amorphous InGaZnO$_{4}$ with an O vacancy, quenched at a rate of 270 K/ps, average of O sites with first-shell composition In2Ga1 by r2SCAN (remark: a learned potential made the glass; not checked against measurements) -> E − ⟨E⟩ over O sites at q = +2 0.04 eV
an O vacancy in amorphous In-Ga-Zn oxide (In:Ga:Zn = 4:2:3), mean over O sites bonded to 1 In + 2 Ga + 1 Zn by r2SCAN (remark: a learned potential made the glass; not checked against measurements) -> E − ⟨E⟩ over O sites at q = +2 0.05 eV